First-principles data

Q: What does HSE06 ΔSCF on r2SCAN+rVV10 geometries give for a Br atom (no bond to the surface; accepting 3 H bonds from N) of reacted HBr (split into Br (with no bond to the surface) and H (on N)) on β-Si3N4(0001) with 6.0 Si-H and 6.0 NH per nm² (surface concentration Γ = 0.67 nm⁻²) (remark: its lab check passed, but had no case like this; other products may be lower)?
A: The core-level Br 3d5/2 binding energy (from the vacuum level of the adsorbate-free surface, calibrated to one measured line) is 71.41 eV.

Task: estimate the PBEsol ΔSCF on r2SCAN+rVV10 geometries result for a Br atom (bonded to Al of the surface; accepting an H bond from O) of reacted HBr (split into Br (on Al) and H (on O)) on clean (1$\bar{1}$02)-oriented α-Al$_2$O$_3$ surface (surface concentration Γ = 0.82 nm⁻²) (remark: its lab check passed, but had no case like this; other products may be lower).
Answer: core-level Br 3d5/2 binding energy (from the vacuum level of the adsorbate-free surface, calibrated to one measured line) 73.90 eV

Q: What does r2SCAN ΔSCF on r2SCAN+rVV10 geometries give for a Br atom (bonded to Hf; Br-Hf 2.56 Å; one of 2 alike) of intact adsorbed HfBr4 on amorphous SiO2 with 2.1 OSiMe3 and 2.1 OH per nm² (coverage 0.69 per nm²) (remark: its lab check passed, but had no case like this; one small patch, and a learned potential made the glass; the surface is metastable, as it has a lower form)?
A: The core-level Br 3d5/2 binding energy (from the vacuum level of the adsorbate-free surface, calibrated to one measured line) is 73.38 eV.

Task: estimate the r2SCAN ΔSCF on r2SCAN+rVV10 geometries result for a Br atom (bonded to 3 Ir of the surface) of reacted TiBr4 (split into Br3Ti (on Ir and O) and Br (on Ir)) on 0.25 ML O(fcc)/Ir(111)-(2×2) (surface concentration Γ = 0.98 nm⁻²) (remark: its lab check passed, but had no case like this; other products may be lower).
Answer: core-level Br 3d5/2 binding energy (from the Fermi level, calibrated to one measured line) 68.96 eV

Q: What does PBEsol ΔSCF on r2SCAN+rVV10 geometries give for a Br atom (bonded to Hf; one of 4 alike) of intact adsorbed HfBr4 on a-Si$_2$N$_2$O with 1.7 NH$_2$/nm², 3.4 OH/nm² and 3.4 NH/nm² (surface concentration Γ = 0.85 nm⁻²) (remark: its lab check passed, but had no case like this; one small patch, and a learned potential made the glass; the surface is metastable, as it has a lower form)?
A: The core-level Br 3d5/2 binding energy (from the vacuum level of the adsorbate-free surface, calibrated to one measured line) is 73.90 eV.